Simulation summary

Al2Au2Sr in P4/nmm
functional: r2SCAN
remark: without LO-TO splitting
highest Γ-point phonon frequency: 281 cm-1